## amorphous In-Ga-Zn oxide (In:Ga:Zn = 2:3:1), Ga atom (bonded to 4 O at 1.82 to 1.90 Å) (the lower in coupling of 2 such), defect-free, quenched sample 1
HSE06 on r2SCAN geometries results
remark: such values missed their lab check; a learned potential made the glass
C_Q (e²qQ/h) of ⁷¹Ga: 11.8 MHz

## amorphous In-Ga oxide (In:Ga = 1:2), Ga atom (bonded to 4 O at 1.83 to 1.88 Å), defect-free, quenched sample 2
r2SCAN with semicore states results
remark: such values missed their lab check; a learned potential made the glass
C_Q (e²qQ/h) of ⁷¹Ga: 14.0 MHz

## In-Ga-Zn oxide (amorphous, 2:2:1 metal atomic ratio), Ga atom (bonded to 4 O; 3.01 Å from the defect) at interstitial H (charge -1; as a hydroxyl; nearest metals Zn at 2.5 Å, In at 2.6 Å, In at 2.6 Å, Zn at 2.9 Å and Ga at 3.0 Å)
DFT (r2SCAN) results
remark: such values missed their lab check; a learned potential made the glass; metals trap two of the electrons, and in HSE06 such forms are almost never as stable as charge +1; includes a lasting rearrangement of the glass
C_Q (e²qQ/h) of ⁷¹Ga: 13.3 MHz
ηQ: 0.49

## In-Ga-Zn oxide (amorphous, 5:1:3 metal atomic ratio), Ga atom (bonded to 4 O; 2.75 Å from the defect) at an O vacancy holding two H (charge 0; as two H on metals; the missing O was bonded to 3 In and 1 Ga; nearest metals Ga at 1.9 Å, In at 2.3 Å, In at 2.3 Å, In at 2.4 Å and In at 3.5 Å)
DFT (r2SCAN) results
remark: such values missed their lab check; a learned potential made the glass
C_Q (e²qQ/h) of ⁷¹Ga: -9.2 MHz
ηQ: 0.54

## amorphous Ga2O3, Ga atom (neighbours O at 1.82, 1.90, 1.99, 2.00 and 2.01 Å; nearest metal Ga at 2.89 Å; 2.43 Å from the defect) at interstitial H (charge +1; as a hydroxyl; nearest metals Ga at 2.4 Å, Ga at 2.5 Å, Ga at 2.6 Å, Ga at 2.6 Å and Ga at 2.7 Å)
HSE06 on r2SCAN geometries results
remark: such values missed their lab check; a learned potential made the glass
C_Q (e²qQ/h) of ⁷¹Ga: -13.9 MHz
ηQ: 0.42

## In-Ga-Zn oxide (amorphous, 3:1:2 metal atomic ratio), Ga atom (bonded to 4 O; 3.27 Å from the defect) at an O vacancy holding two H (charge 0; as two H on metals; the missing O was bonded to 2 In and 1 Ga; nearest metals Ga at 1.8 Å, In at 2.1 Å, In at 2.4 Å, Ga at 3.4 Å and Zn at 3.5 Å)
DFT (r2SCAN) results
remark: such values missed their lab check; a learned potential made the glass
C_Q (e²qQ/h) of ⁷¹Ga: -17.4 MHz
ηQ: 0.39

## amorphous InGaZnO4 of low density (5.24 g/cm³), Ga atom (bonded to 4 O; 3.15 Å from the defect) at an O vacancy holding one H (charge -1; as H on metal; the missing O was bonded to 1 In and 2 Zn; nearest metals Zn at 1.9 Å, In at 2.4 Å, Zn at 2.8 Å, Ga at 3.2 Å and Ga at 3.4 Å)
DFT (r2SCAN) results
remark: such values missed their lab check; a learned potential made the glass; metals trap two of the electrons, and in HSE06 such forms are almost never as stable as charge +1; the sign means little, as η is near 1
C_Q (e²qQ/h) of ⁷¹Ga: -12.7 MHz
ηQ: 0.94

## amorphous In-Ga-Zn oxide (In:Ga:Zn = 1:1:2), Ga atom (bonded to 4 O at 1.80 to 1.91 Å), defect-free, quenched sample 4
r2SCAN with semicore states results
remark: such values missed their lab check; a learned potential made the glass
C_Q (e²qQ/h) of ⁷¹Ga: 19.8 MHz

## In-Ga-Zn oxide (amorphous, 3:2:1 metal atomic ratio), Ga atom (bonded to 4 O; 2.73 Å from the defect) at an O vacancy holding one H (charge +1; as H on metal; the missing O was bonded to 3 In and 1 Ga; nearest metals In at 1.9 Å, In at 2.2 Å, In at 2.6 Å, Ga at 2.7 Å and In at 3.8 Å)
DFT (r2SCAN) results
remark: such values missed their lab check; a learned potential made the glass; the sign means little, as η is near 1
C_Q (e²qQ/h) of ⁷¹Ga: -24.9 MHz
ηQ: 0.94

## In-Ga-Zn oxide (amorphous, 2:1:3 metal atomic ratio), Ga atom (bonded to 4 O at 1.79 to 1.93 Å), defect-free, quenched sample 2
HSE06 on r2SCAN geometries results
remark: such values missed their lab check; a learned potential made the glass
C_Q (e²qQ/h) of ⁷¹Ga: 19.1 MHz

## In-Ga-Zn oxide (amorphous, 2:1:1 metal atomic ratio), Ga atom (bonded to 4 O at 1.79 to 1.92 Å), defect-free, quenched sample 2
r2SCAN with semicore states results
remark: such values missed their lab check; a learned potential made the glass
C_Q (e²qQ/h) of ⁷¹Ga: 20.7 MHz

## In-Ga-Zn oxide (amorphous, 4:2:3 metal atomic ratio), Ga atom (bonded to 4 O; 2.31 Å from the defect) at interstitial H (charge -1; as a hydroxyl; nearest metals Ga at 2.3 Å, Zn at 2.5 Å, Zn at 2.5 Å, Zn at 2.5 Å and Ga at 2.6 Å)
LAK on r2SCAN geometries results
remark: such values missed their lab check; a learned potential made the glass; it may ionize in a larger cell; metals trap two of the electrons, and in HSE06 such forms are almost never as stable as charge +1
C_Q (e²qQ/h) of ⁷¹Ga: 22.0 MHz

## amorphous In-Ga-O with In:Ga = 3:1, Ga atom (bonded to 4 O; 3.38 Å from the defect) at an O vacancy holding two H (charge +2; as one H on metal and a hydroxyl; the missing O was bonded to 1 In and 2 Ga; nearest metals Ga at 1.7 Å, Ga at 2.2 Å, In at 2.4 Å, In at 3.2 Å and Ga at 3.4 Å)
LAK on r2SCAN geometries results
remark: such values missed their lab check; a learned potential made the glass; includes a lasting rearrangement of the glass
C_Q (e²qQ/h) of ⁷¹Ga: 22.4 MHz

## In-Ga-Zn oxide (amorphous, 1:2:1 metal atomic ratio), Ga atom (bonded to 4 O; 3.16 Å from the defect) at an O vacancy (charge +2; the missing O was bonded to 2 In and 1 Ga; nearest metals In at 2.4 Å, Ga at 2.6 Å, Ga at 2.8 Å, In at 3.0 Å and Ga at 3.2 Å)
HSE06 on r2SCAN geometries results
remark: such values missed their lab check; a learned potential made the glass
C_Q (e²qQ/h) of ⁷¹Ga: -9.8 MHz

## In-Ga-Zn oxide (amorphous, 1:3:6 metal atomic ratio), Ga atom (bonded to 4 O; 3.78 Å from the defect) at an O vacancy (charge +2; the missing O was bonded to 1 Ga and 2 Zn; nearest metals Zn at 1.9 Å, Ga at 2.4 Å, Zn at 2.5 Å, Ga at 2.8 Å and Zn at 3.6 Å)
LAK on r2SCAN geometries results
remark: such values missed their lab check; a learned potential made the glass
C_Q (e²qQ/h) of ⁷¹Ga: 16.5 MHz

## amorphous In-Ga-Zn oxide (In:Ga:Zn = 1:3:2), Ga atom (bonded to 4 O; 3.89 Å from the defect) at an O vacancy (charge +2; the missing O was bonded to 2 Ga and 1 Zn; nearest metals Ga at 2.3 Å, Zn at 2.7 Å, Ga at 3.2 Å, Ga at 3.4 Å and Zn at 3.5 Å)
LAK on r2SCAN geometries results
remark: such values missed their lab check; a learned potential made the glass
C_Q (e²qQ/h) of ⁷¹Ga: -24.6 MHz

## In-Ga-Zn oxide (amorphous, 1:1:4 metal atomic ratio), Ga atom (bonded to 4 O; 3.48 Å from the defect) at an O vacancy (charge +2; the missing O was bonded to 1 In, 1 Ga and 2 Zn; nearest metals Zn at 1.7 Å, Zn at 2.1 Å, Ga at 2.3 Å, In at 2.7 Å and Zn at 3.1 Å)
DFT (r2SCAN) results
remark: such values missed their lab check; a learned potential made the glass
C_Q (e²qQ/h) of ⁷¹Ga: -8.5 MHz
ηQ: 0.88

## amorphous Ga-Zn-O with Ga:Zn = 1:2, Ga atom (bonded to 4 O; 3.27 Å from the defect) at interstitial H (charge +1; as a hydroxyl; nearest metals Zn at 2.3 Å, Ga at 2.4 Å, Ga at 2.8 Å, Zn at 3.0 Å and Zn at 3.1 Å)
DFT (r2SCAN) results
remark: such values missed their lab check; a learned potential made the glass; includes a lasting rearrangement of the glass
C_Q (e²qQ/h) of ⁷¹Ga: -20.3 MHz
ηQ: 0.51

## In-Ga-Zn oxide (amorphous, 5:1:6 metal atomic ratio), Ga atom (bonded to 4 O; 3.99 Å from the defect) at an O vacancy (charge +2; the missing O was bonded to 2 In and 2 Zn; nearest metals Zn at 1.9 Å, In at 2.2 Å, In at 2.3 Å, Zn at 2.6 Å and Ga at 3.2 Å)
HSE06 on r2SCAN geometries results
remark: such values missed their lab check; a learned potential made the glass
C_Q (e²qQ/h) of ⁷¹Ga: 19.4 MHz